{"formula": "BaPbZr2O6", "sg": "P4/mmm", "xc": "HSE06@PBE", "theoretical band-gap energy [eV]": 4.76}
{"formula": "monoclinic ordered In0.5Al1.5O3", "sg": "Cm, No. 8", "xc": "PBE", "theoretical band-gap energy [eV]": 3.08}
{"formula": "YInSc2O6", "sg": "R32", "case": "at 16 GPa", "xc": "PBEsol0", "theoretical band-gap energy [eV]": 4.62}
{"formula": "orthorhombic ordered Nb0.5Ta0.5MoSi2", "sg": "Pmmm, No. 47", "xc": "rSCAN", "theoretical band-gap energy [eV]": 0.00}
{"formula": "tetragonal ordered Zr0.5Ti0.5Se2", "sg": "I-4m2, No. 119", "case": "+3% (001) biaxial strain", "xc": "revPBE", "theoretical band-gap energy [eV]": 0.00}
{"formula": "BaCaSb4O12", "sg": "P-31m", "xc": "HSE06@PBE", "theoretical band-gap energy [eV]": 4.67}
{"formula": "tetragonal ordered InP0.5As0.5", "sg": "P-4m2, No. 115", "case": "at 4 GPa", "xc": "HSEsol", "theoretical band-gap energy [eV]": 0.93}
{"formula": "orthorhombic ordered Hf0.25Zr0.25Ti0.5N", "sg": "Pmmm, No. 47", "case": "-0.8% (010) biaxial strain", "xc": "r2SCAN", "theoretical band-gap energy [eV]": 0.00}
{"formula": "chalcopyrite silver aluminium sulfide", "sg": "I-42d, No. 122", "xc": "PW91", "theoretical band-gap energy [eV]": 1.84, "experiment": "band gap = 3.13 eV (chalcopyrite)"}
{"formula": "Ta3Nb2C5", "sg": "I4/mmm", "xc": "WC", "theoretical band-gap energy [eV]": 0.00}
{"formula": "half-Heusler CdCuSb", "xc": "MS2", "theoretical band-gap energy [eV]": 0.00}
{"formula": "triclinic In5NP3As", "sg": "P1, No. 1", "case": "Cm atomic arrangement", "xc": "PBE", "theoretical band-gap energy [eV]": 0.00}